Calculated properties

1. GaGeIr2Sr2 in P4mm, No. 99: PET-OMAD-S (machine-learned potential) formation enthalpy -0.56 eV per atom
2. CuRhTi4 in Cmmm, No. 65: r²SCAN+SOC formation enthalpy -0.39 eV per atom
3. NbS2Te2W in P3m1, No. 156: rVV10 formation enthalpy -0.54 eV per atom
4. Pb4S3Te in R3m, No. 160: HSE formation enthalpy -0.37 eV per atom
5. AsBe2Na2Sb in P-6m2, No. 187, 1/1 superlattice: PET-MAD-S 1.6 (machine-learned potential) formation enthalpy -0.38 eV per atom
6. AgAl5Ga2 in Fmmm, No. 69: r²SCAN formation enthalpy 0.07 eV per atom
7. Ba4BiOP in I4mm, No. 107: r²SCAN formation enthalpy -1.70 eV per atom
8. tetragonal lithium metaborate: LDA formation enthalpy -2.83 eV per atom; vs experimental value: LiBO2 (P21/c): formation enthalpy = -1019.2 kJ/mol, or -2.6409 eV/atom (298.15 K)
9. Ba2O6SnTi in Amm2, No. 38: SevenNet-l3i5 (machine-learned potential) formation enthalpy -2.65 eV per atom
10. SrAl2O4 in Fd-3m: BLYP (remark: doubtful: it includes the strain energy of another functional's geometry) formation enthalpy -2.98 eV per atom; vs experimental value: SrAl2O4 (P21): formation enthalpy = -2338.9 kJ/mol, or -3.463 eV/atom (298 K)
11. Ge2Sn3 in R3m, No. 160: optPBE-vdW formation enthalpy 0.04 eV per atom
12. Nb2S5 in C2/c, No. 15: PET-OMat-S (machine-learned potential) formation enthalpy -0.68 eV per atom